{"compound": "GaSc2AlN4", "space_group": "Pm", "method": "optB88-vdW", "remark": "doubtful: it includes the strain energy of another functional's geometry", "energy of mixing ΔE_mix (reference states: GaAl3N4 and GaSc3N4, both in space group Pm) [meV per atom]": 62.66}